Crystal  Space group  Theory  Result
Al8Hf3Sc  R3m, no. 160  r²SCAN  B0 120 GPa
CuGe4Rb3  Pmmn, no. 59  r2SCAN shifted to the HSE06 gap  refractive index n along [100] at λ = 589 nm 3.33; refractive index n along [010] at λ = 589 nm 3.11; refractive index nc at 589 nm 4.34